At the r²SCAN level, ZnCu3Ca2 in Fmmm, no. 69 shows a Cu 3d electron count per atom (filled states) of 9.9, a centroid of the occupied Cu 3d PDOS (E_F = 0) of -3.00 eV, a Zn 3d electron count per atom (filled states) of 10 and a centroid of the occupied Zn 3d PDOS (E_F = 0) of -7.52 eV.
At the r²SCAN level, BiCu2La5 in I4/mcm, no. 140 shows a free-carrier plasma frequency of 2.15 eV, a √⟨v_F²⟩ of 2.47 ×10⁵ m/s, a ρλ of 28.0 ×10⁻¹⁶ Ω m², a minimum plasma frequency of 2.12 eV, a Drude plasma energy (maximum over directions) of 2.16 eV and a ρλ product along the best axis of 27.9 ×10⁻¹⁶ Ω m².
According to r²SCAN, AuIrCa4 in C2/c, no. 15 has a DOS(E_F) (with SOC) of 0.50 per eV per atom.
At the r2SCAN+rVV10 level, Er2LaNa3Te6 in C2/m, no. 12 shows an electric field gradient (EFG) V_zz at lanthanum nuclei of 1.55 ×10²¹ V/m², an asymmetry parameter η of the La EFG tensor of 0.17, a La quadrupolar coupling constant C_Q (absolute value) of 7.73 MHz and a La NQR frequency ν_NQR (highest line) of 1.65 MHz.